DFT results

## diamond cubic Si in Fd-3m, interstitial Os, charge 0, spin 1, about Td symmetry, nucleus: Si with 4 Si at 2.32 to 2.35 Å, 4.78 Å from the atom with the most spin, mean of 4 alike
DD-PBE0 on HSE06 geometries results
remark: the isotropic part lacks core polarization
²⁹Si Fermi contact term: 4.87 MHz
b(²⁹Si) (A∥ = a + 2b): 0.27 MHz